SrCuSb (P63/mmc), (11-20) surface, 6.7 Å film
functional: WC
calculated minimum direct band gap: 0.262 eV

MgSc2Al (No. 225)
functional: SevenNet-l3i5 (machine-learned potential)
formation enthalpy: -0.3 eV/atom

Mg2SSe (P3m1), (11-20) surface, 10.3 Å film
functional: GGA-PBEsol
EA: 3.1 eV

LaTiSi2 (No. 31)
functional: LDA
DOS within ~0.2 eV of E_F: 0.684 states/eV per atom